LDA gives Mo1 Re1 S4 [C2/m] a theoretical band gap Eg of 0.00 eV.
PBEsol predicts that GaBPAs [P3m1] (-0.8% biaxial strain in the (0001) plane) has a theoretical band gap Eg of 0.00 eV.